{"compound": "low-density non-crystalline InGaZnO4 (mass density 4.75 g/cm³)", "system": "O atom (bonded to 3 Ga; 3.54 Å from the defect) at interstitial H (charge -1; as a hydroxyl; nearest metals Ga at 2.4 Å, Zn at 2.7 Å, In at 2.7 Å, In at 2.9 Å and Ga at 2.9 Å)", "method": "LAK on r²SCAN geometries", "remark": "such values missed their lab check; a learned potential made the glass; it may ionize in a larger cell; metals trap two of the electrons, and in HSE06 such forms are almost never as stable as charge +1", "¹⁷O NMR quadrupolar coupling parameter C_Q [MHz]": 5.12}
{"compound": "amorphous In-Ga oxide (In:Ga = 3:1)", "system": "O atom (bonded to 1 In and 2 Ga at 1.85 to 2.19 Å), defect-free, quenched sample 4", "method": "LAK on r²SCAN geometries", "remark": "such values missed their lab check; a learned potential made the glass", "¹⁷O NMR quadrupolar coupling parameter C_Q [MHz]": -4.59}
{"compound": "amorphous gallium-zinc oxide (5:1 Ga:Zn)", "system": "O atom (bonded to 1 Ga and 2 Zn at 1.80 to 1.97 Å), non-defective cell, melt-quench realization 1", "method": "LAK on r²SCAN geometries", "remark": "such values missed their lab check; a learned potential made the glass", "¹⁷O NMR quadrupolar coupling parameter C_Q [MHz]": 4.31}
{"compound": "amorphous indium-zinc oxide (1:1 In:Zn)", "system": "O atom (bonded to 1 In and 3 Zn; 2.53 Å from the defect) at interstitial H (charge -1; as H on metal; nearest metals Zn at 1.6 Å, In at 1.9 Å, Zn at 2.4 Å, Zn at 2.7 Å and In at 2.8 Å)", "method": "r2SCAN meta-GGA", "remark": "such values missed their lab check; a learned potential made the glass; usually not the lowest form at this charge", "¹⁷O NMR quadrupolar coupling parameter C_Q [MHz]": -1.83, "quadrupolar asymmetry": 0.34}
{"compound": "amorphous InGaZnO_x (In/Ga/Zn molar ratio 3/1/2)", "system": "O atom (bonded to 1 In and 3 Zn; 3.60 Å from the defect) at an O vacancy holding one H (charge -1; as H on metal; the missing O was bonded to 2 In and 1 Ga; nearest metals In at 2.0 Å, In at 2.3 Å, Ga at 2.4 Å, Ga at 3.0 Å and Zn at 3.5 Å)", "method": "HSE06 on r²SCAN geometries", "remark": "such values missed their lab check; a learned potential made the glass; metals trap two of the electrons, and in HSE06 such forms are almost never as stable as charge +1", "¹⁷O NMR quadrupolar coupling parameter C_Q [MHz]": 3.11}
{"compound": "amorphous indium-gallium oxide (1:1 In:Ga)", "system": "O atom (bonded to 4 In; 3.78 Å from the defect) at interstitial H (charge -1; as a hydroxyl; nearest metals Ga at 2.3 Å, In at 2.5 Å, In at 2.8 Å, In at 3.1 Å and In at 3.4 Å)", "method": "LAK on r²SCAN geometries", "remark": "such values missed their lab check; a learned potential made the glass; metals trap two of the electrons, and in HSE06 such forms are almost never as stable as charge +1; includes a lasting rearrangement of the glass", "¹⁷O NMR quadrupolar coupling parameter C_Q [MHz]": -2.11}
{"compound": "amorphous indium-zinc oxide (1:5 In:Zn)", "system": "O atom (bonded to 1 In and 3 Zn; 3.55 Å from the defect) at an O vacancy (charge 0; the missing O was bonded to 3 In and 2 Zn; nearest metals In at 1.5 Å, Zn at 2.2 Å, Zn at 2.3 Å, In at 2.6 Å and In at 2.6 Å)", "method": "r2SCAN meta-GGA", "remark": "such values missed their lab check; a learned potential made the glass", "¹⁷O NMR quadrupolar coupling parameter C_Q [MHz]": 1.94, "quadrupolar asymmetry": 0.77}
{"compound": "amorphous InGaZnO_x (In/Ga/Zn molar ratio 2/1/1)", "system": "O atom (bonded to 3 In and 1 Zn at 2.04 to 2.11 Å), non-defective cell, melt-quench realization 7", "method": "r²SCAN with semicore states", "remark": "such values missed their lab check; a learned potential made the glass", "¹⁷O NMR quadrupolar coupling parameter C_Q [MHz]": -3.08}
{"compound": "amorphous InGaZnO_x (In/Ga/Zn molar ratio 1/1/4)", "system": "O atom (bonded to 4 Zn; 3.67 Å from the defect) at an O vacancy (charge +2; the missing O was bonded to 1 In, 1 Ga and 1 Zn; nearest metals Ga at 1.9 Å, In at 2.1 Å, Zn at 2.3 Å, Zn at 3.2 Å and Zn at 3.3 Å)", "method": "HSE06 on r²SCAN geometries", "remark": "such values missed their lab check; a learned potential made the glass; includes a lasting rearrangement of the glass", "¹⁷O NMR quadrupolar coupling parameter C_Q [MHz]": 1.35}
{"compound": "amorphous indium-zinc oxide (1:2 In:Zn)", "system": "O atom (bonded to 4 Zn at 1.96 to 2.05 Å), non-defective cell, melt-quench realization 1", "method": "LAK on r²SCAN geometries", "remark": "such values missed their lab check; a learned potential made the glass", "¹⁷O NMR quadrupolar coupling parameter C_Q [MHz]": 1.79}
{"compound": "amorphous InGaZnO_x (In/Ga/Zn molar ratio 2/3/1)", "system": "O atom (bonded to 1 In, 1 Ga and 1 Zn; 3.28 Å from the defect) at an O vacancy holding one H (charge -1; as H on metal; the missing O was bonded to 1 In, 2 Ga and 1 Zn; nearest metals Zn at 1.5 Å, Ga at 1.8 Å, Ga at 2.1 Å, Zn at 2.6 Å and In at 3.6 Å)", "method": "LAK on r²SCAN geometries", "remark": "such values missed their lab check; a learned potential made the glass; metals trap two of the electrons, and in HSE06 such forms are almost never as stable as charge +1", "¹⁷O NMR quadrupolar coupling parameter C_Q [MHz]": 5.24}
{"compound": "amorphous InGaZnO_x (In/Ga/Zn molar ratio 5/1/3)", "system": "O atom (of a hydroxyl; neighbours In at 2.17 Å (which has 6 O), In at 2.24 Å (6 O), In at 2.34 Å (6 O); H at 0.973 Å; 0.97 Å from the defect) at an O vacancy holding two H (charge +2; as one H on metal and a hydroxyl; the missing O was bonded to 3 In and 1 Zn; nearest metals In at 2.0 Å, In at 2.5 Å, In at 2.6 Å, Zn at 2.6 Å and In at 3.6 Å)", "method": "r2SCAN meta-GGA", "remark": "such values missed their lab check; a learned potential made the glass", "¹⁷O NMR quadrupolar coupling parameter C_Q [MHz]": -5.96, "quadrupolar asymmetry": 0.34}
{"compound": "amorphous InGaZnO_x (In/Ga/Zn molar ratio 1/1/2)", "system": "O atom (bonded to 2 In and 2 Zn; 3.41 Å from the defect) at an O vacancy (charge 0; the missing O was bonded to 2 In and 2 Zn; nearest metals Zn at 1.7 Å, In at 2.0 Å, In at 2.1 Å, Zn at 2.4 Å and In at 3.2 Å)", "method": "LAK on r²SCAN geometries", "remark": "such values missed their lab check; a learned potential made the glass", "¹⁷O NMR quadrupolar coupling parameter C_Q [MHz]": -3.19}
{"compound": "amorphous InGaZnO_x (In/Ga/Zn molar ratio 1/3/2)", "system": "O atom (bonded to 2 In and 1 Ga; 3.03 Å from the defect) at interstitial H (charge +1; as a hydroxyl; nearest metals Ga at 2.4 Å, Ga at 2.5 Å, Ga at 2.5 Å, Ga at 2.7 Å and In at 3.2 Å)", "method": "LAK on r²SCAN geometries", "remark": "such values missed their lab check; a learned potential made the glass", "¹⁷O NMR quadrupolar coupling parameter C_Q [MHz]": 5.32}
{"compound": "amorphous InGaZnO_x (In/Ga/Zn molar ratio 5/1/6)", "system": "O atom (bonded to 1 In and 3 Zn; 3.29 Å from the defect) at an O vacancy holding two H (charge +2; as one H on metal and a hydroxyl; the missing O was bonded to 1 In and 3 Zn; nearest metals Zn at 1.8 Å, In at 2.0 Å, Zn at 2.4 Å, Zn at 2.4 Å and In at 3.6 Å)", "method": "r2SCAN meta-GGA", "remark": "such values missed their lab check; a learned potential made the glass; includes a lasting rearrangement of the glass", "¹⁷O NMR quadrupolar coupling parameter C_Q [MHz]": -1.82, "quadrupolar asymmetry": 0.73}
{"compound": "amorphous InGaZnO_x (In/Ga/Zn molar ratio 3/2/1)", "system": "O atom (bonded to 1 In, 2 Ga and 1 Zn at 1.91 to 2.12 Å), non-defective cell, melt-quench realization 1", "method": "HSE06 on r²SCAN geometries", "remark": "such values missed their lab check; a learned potential made the glass", "¹⁷O NMR quadrupolar coupling parameter C_Q [MHz]": 2.59}
{"compound": "amorphous indium-gallium oxide (1:5 In:Ga)", "system": "O atom (bonded to 1 In and 2 Ga; 2.55 Å from the defect) at interstitial H (charge -1; as H on metal; nearest metals Ga at 1.7 Å, In at 2.3 Å, Ga at 2.5 Å, In at 2.8 Å and In at 3.1 Å)", "method": "HSE06 on r²SCAN geometries", "remark": "such values missed their lab check; a learned potential made the glass; usually not the lowest form at this charge", "¹⁷O NMR quadrupolar coupling parameter C_Q [MHz]": 3.81}
{"compound": "amorphous In-Zn oxide (In:Zn = 1:3)", "system": "O atom (bonded to 2 In and 3 Zn; to 2 In and 2 Zn without the defect; 3.79 Å from the defect) at interstitial H (charge -1; as a hydroxyl; nearest metals Zn at 2.2 Å, Zn at 2.3 Å, In at 2.5 Å, In at 2.6 Å and In at 2.6 Å)", "method": "HSE06 on r²SCAN geometries", "remark": "such values missed their lab check; a learned potential made the glass; it may ionize in a larger cell; metals trap two of the electrons, and in HSE06 such forms are almost never as stable as charge +1; includes a lasting rearrangement of the glass; the sign means little, as η is near 1", "¹⁷O NMR quadrupolar coupling parameter C_Q [MHz]": -1.48}
{"compound": "amorphous InGaZnO_x (In/Ga/Zn molar ratio 2/1/3)", "system": "O atom (bonded to 2 In and 2 Zn at 2.04 to 2.15 Å), non-defective cell, melt-quench realization 2", "method": "LAK on r²SCAN geometries", "remark": "such values missed their lab check; a learned potential made the glass", "¹⁷O NMR quadrupolar coupling parameter C_Q [MHz]": -2.53}
{"compound": "amorphous InGaZnO_x (In/Ga/Zn molar ratio 2/1/2)", "system": "O atom (bonded to 2 Ga and 1 Zn at 1.81 to 1.95 Å), non-defective cell, melt-quench realization 1", "method": "r²SCAN with semicore states", "remark": "such values missed their lab check; a learned potential made the glass", "¹⁷O NMR quadrupolar coupling parameter C_Q [MHz]": 5.18}
{"compound": "amorphous indium-zinc oxide (5:1 In:Zn)", "system": "O atom (bonded to 4 In; to 3 In without the defect; 2.35 Å from the defect) at interstitial H (charge -1; as H on metal; nearest metals In at 1.9 Å, In at 1.9 Å, In at 2.1 Å, In at 3.0 Å and In at 3.2 Å)", "method": "HSE06 on r²SCAN geometries", "remark": "such values missed their lab check; a learned potential made the glass; usually not the lowest form at this charge", "¹⁷O NMR quadrupolar coupling parameter C_Q [MHz]": 1.06}
{"compound": "amorphous InGaZnO_x (In/Ga/Zn molar ratio 4/2/3)", "system": "O atom (bonded to 1 In, 1 Ga and 2 Zn; 3.48 Å from the defect) at interstitial H (charge -1; as a hydroxyl; nearest metals In at 2.3 Å, Zn at 2.5 Å, In at 2.6 Å, Zn at 2.8 Å and In at 2.9 Å)", "method": "r2SCAN meta-GGA", "remark": "such values missed their lab check; a learned potential made the glass; metals trap two of the electrons, and in HSE06 such forms are almost never as stable as charge +1; includes a lasting rearrangement of the glass", "¹⁷O NMR quadrupolar coupling parameter C_Q [MHz]": -2.15, "quadrupolar asymmetry": 0.67}
{"compound": "amorphous In-Ga-Zn oxide (In:Ga:Zn = 2:2:1)", "system": "O atom (bonded to 2 In and 1 Ga; 1.66 Å from the defect) at interstitial H (charge -1; as a hydroxyl; nearest metals Ga at 2.4 Å, In at 2.6 Å, In at 2.6 Å, In at 2.6 Å and In at 2.9 Å)", "method": "r2SCAN meta-GGA", "remark": "such values missed their lab check; a learned potential made the glass; it may ionize in a larger cell; metals trap two of the electrons, and in HSE06 such forms are almost never as stable as charge +1", "¹⁷O NMR quadrupolar coupling parameter C_Q [MHz]": 4.24, "quadrupolar asymmetry": 0.76}
{"compound": "amorphous In-Ga-Zn oxide (In:Ga:Zn = 3:1:1)", "system": "O atom (bonded to 3 In and 1 Ga; 2.80 Å from the defect) at interstitial H (charge -1; as H on metal; nearest metals Zn at 1.7 Å, In at 1.9 Å, In at 3.0 Å, In at 3.3 Å and Ga at 3.4 Å)", "method": "LAK on r²SCAN geometries", "remark": "such values missed their lab check; a learned potential made the glass; usually not the lowest form at this charge", "¹⁷O NMR quadrupolar coupling parameter C_Q [MHz]": 2.52}
{"compound": "amorphous indium-gallium oxide (2:1 In:Ga)", "system": "O atom (bonded to 1 In and 2 Ga at 1.91 to 2.16 Å), non-defective cell, melt-quench realization 2", "method": "r2SCAN meta-GGA", "remark": "such values missed their lab check; a learned potential made the glass", "¹⁷O NMR quadrupolar coupling parameter C_Q [MHz]": 3.92, "quadrupolar asymmetry": 0.58}
{"compound": "amorphous gallium-zinc oxide (2:1 Ga:Zn)", "system": "O atom (bonded to 2 Ga and 1 Zn; 2.98 Å from the defect) at an O vacancy holding two H (charge +2; as one H on metal and a hydroxyl; the missing O was bonded to 3 Ga; nearest metals Ga at 1.6 Å, Ga at 2.0 Å, Ga at 2.7 Å, Ga at 3.4 Å and Ga at 3.4 Å)", "method": "HSE06 on r²SCAN geometries", "remark": "such values missed their lab check; a learned potential made the glass; includes a lasting rearrangement of the glass", "¹⁷O NMR quadrupolar coupling parameter C_Q [MHz]": 6.54}
{"compound": "amorphous InGaZnO_x (In/Ga/Zn molar ratio 1/2/1)", "system": "O atom (bonded to 1 In and 2 Ga at 1.85 to 2.09 Å), non-defective cell, melt-quench realization 4", "method": "r²SCAN with semicore states", "remark": "such values missed their lab check; a learned potential made the glass", "¹⁷O NMR quadrupolar coupling parameter C_Q [MHz]": 6.04}